Calculations on SiH2 adsorbed on bare Ge(100), with buckled dimers (p(2×2)) (coverage 0.78 per nm², intact) with RPBE-D3//r²SCAN+rVV10 (remark: the same calculation in r2SCAN+rVV10 missed its lab check) yield an adsorption energy (negative if bound) of -2.56 eV. With ωB97M(2) with measured sublimation enthalpies, we obtain for the reaction Mo(CH2CHCH2)4(g) + 2 H2(g) → Mo(s) + 6 C2H4(g) (remark: the same calculation in ωB97M-V missed its lab check) a reaction enthalpy at 298 K of 0.32 eV. With rev-vdW-DF2, we obtain for H2 on F/Ir(111) at an F precoverage of 13.6 atoms/nm² (cell cross-section 1.03 nm^2) a shortest bond from adsorbate H to surface Ir of 1.74 Å and a H-H bond length within the adsorbate of 0.90 Å. With PBEsol + Boltzmann transport with a constant mean free path, we obtain for LaPt2Ge2 (space group P21/c) (r2SCAN structure, axes b < c < a) (remark: the same calculation in r2SCAN missed its lab check; so anisotropic that a polycrystal's value can lie far from the mean) an ordinary weak-field Hall coefficient at 295 K (negative if electron-like) (averaged over directions) of 0.851 ×10⁻¹⁰ m³/C. With CCSD(T) with measured sublimation enthalpies, we obtain for the process that consumes Rh(CH2CHCH2)3(g) and 9 HCOOH(g) and evolves 18 CO(g) and 33/2 H2(g) per atom of solid rhodium deposited a reaction enthalpy at 298 K of 11.71 eV. With HSE06//r²SCAN+rVV10, we obtain for the reaction H2O(g) → O(surface) + H2(g) on 2D MoS2 (one monolayer thick) after uptake of 8.6 O atoms per nm² (1.40 nm^2 surface supercell) (remark: not checked against measurements; a rebuilt layer, which a real surface needn't reach) a mean reaction energy (from zero up to this coverage) of 1.65 eV. With HSE06, we obtain for Mn_Mo–V_Se complex in free-standing monolayer 2H-MoSe2 a most stable charge with Fermi level in mid gap of 0.00 e, a highest stable charge of 1 e and a lowest stable charge of -1 e. Calculations on the gas-phase reaction Ti(C5Me5)H(OMe)2 → Ti(C5Me5)(OMe) + MeOH with CCSD(T)//PBE0-D3(BJ) (remark: not checked against measurements; the products need a change of spin) yield an activation enthalpy at 298 K (one step) of 225.3 kJ/mol. With scalar-relativistic CCSD(T), we obtain for a single gas-phase pair of neutral He and Ta atoms (lowest state found, E(AB) − E(A) − E(B)) (remark: not checked against measurements; lacks spin-orbit coupling, which matters here) an interaction energy (3.25 Å apart) of 0.037 eV. With ωB97M-V/SMD//B3LYP-D4, we obtain for the first transition state encountered when aqueous F⁻ breaks the Si-O bond of Si(OSiH3)3-OSiH3 (a cluster representing SiO2) (3 further explicit waters, etchant at 1 mol/L, associative path; at this point: Si-F forms) a Si-O Wiberg bond order (bond to the leaving group) of 0.67, an intrinsic atomic orbital charge on the central Si of 1.89 e, an intrinsic atomic orbital charge on the leaving O of -1.02 e and a Si-F Wiberg bond order (forming bond) of 0.16. With B3LYP-D4/C-PCM, we obtain for SiF3–OSiH3 + H3O⁺(aq) (Si–O acid hydrolysis, SiO2 cluster model) (explicit solvation by 3 further H2O, 1 mol dm⁻³ etchant, by an associative mechanism) (remark: this method missed its lab check; probably too high, as the hydronium must stay beside the bond) a Gibbs energy rise at 25 °C (between the two points that set ωB97M-V's barrier) of 63.2 kJ/mol. Calculations on single Pb adatom on a free-standing h-BN monolayer containing a divacancy (adatom at its adsorption site, supercell with 70 sheet atoms) with r²SCAN+rVV10 yield a highest filled level relative to the vacuum (on the atom's side) of -5.48 eV and a lowest empty level relative to the vacuum (on the atom's side) of -2.45 eV.